Calculated properties

Formula	Space group	Case	Theory	Remark	Spin-spin contribution to the zero-field splitting D [MHz]	Magnitude of the spin-spin contribution to the fine-structure parameter E [MHz]
α-alumina	-	C<sub>O</sub>–Y<sub>Al</sub> complex, charge 0, spin 1, about C1 symmetry	r²SCAN on HSE06 geometries	such values missed their lab check; not corrected for spin contamination; values under 150 MHz may be the supercell's	22369	128
cubic magnesium oxide	Fm-3m, cubic	N<sub>O</sub>–Va<sub>Mg</sub> complex, charge -1, spin 1, about C2v symmetry	DD-PBE0 on HSE06 geometries	such values missed their lab check; not corrected for spin contamination; values under 150 MHz may be the supercell's	43894	125